First-principles data

| crystal | case | theory | 2D migration barrier in the (0 0 1) plane [eV] | upper bound to the energy barrier for migration in three dimensions [eV] |
|---|---|---|---|---|
| AlN | Zrᵢ migration, q=+2 | r²SCAN | 2.11 | 2.55 |